Calculated properties

According to r2SCAN on r2SCAN+rVV10 geometries, a free-standing (011) film of 8 cation layers cut from polar orthorhombic (Pca21) HfO2 (polar axis c, with 2 × (OH⁻ added on the positive face and H⁺ added on the negative face) per 37 Å² cell) (remark: not checked against measurements; includes the effect of the field from its faces' net charge; it may have no barrier to the lower form; only metastable) has a slab energy in excess of the bulk crystal and free H₂O at 0 K, divided by the total area of both surfaces of 1.145 J m⁻² and an E_rel w.r.t. monoclinic P21/c bulk and H₂O(g) at 0 K of 393.3 meV per cation.